DFT results

ordered Sn₀.₁₂₅Ge₀.₇₅Si₀.₁₂₅ in Pm, #6, As substitutional on Sn (As_Sn), 1 in 4 by DFT (r2SCAN) -> cell length a 7.051 Å, unit-cell parameter b 4.066 Å, c 7.027 Å, average distance from the dopant site to its 4 nearest neighbors 2.495 Å, lattice volume change on a per-atom basis -0.556 %